Computed values

crystal; symmetry; method; states at the Fermi level [per eV per atom]
Sc2Mn2Sn2C; C2/m; DFT-r2SCAN; 0.37
V3Rh2Pt3; Immm; DFT-r2SCAN; 0.65
TaNiZn; Pmma; DFT-r2SCAN; 0.44
ZrTa4Nb; P-3m1; DFT-r2SCAN; 1.41